Simulation summary

tetragonal Pd$_{2}$La$_{2}$Te in P4/mbm by r2SCAN+rVV10 → ε′(633 nm) 1.5, ε″(633 nm) 17
orthorhombic WB$_{2}$ in Pmmn by r2SCAN → ε″ (interband, 3 eV) 16, ε″ (interband, 5 eV) 13
BaMg2Ag2 in I4/mmm by r2SCAN → ε′(633 nm) -12, ε″(633 nm) 10
hexagonal MnZrSi in P$\bar{6}$2m by r2SCAN → ⟨ε$_{2}$^inter⟩ (800–2500 nm) 32